Simulation summary

L12 AlFe₃; r2SCAN; maximum local magnetic moment 2.58 Bohr magnetons; Js 1.74 T; spin polarization ratio at the Fermi energy (absolute value) 47 %; energy of the lowest non-ferromagnetic order relative to the ferromagnetic state 136 meV per magnetic atom [experiment: AlFe3 (Fm-3m): saturation magnetisation = 1.4 T; AlFe3 (phase not stated): ordered moment = 1.5 μB (for Fe, 0 K, site A)]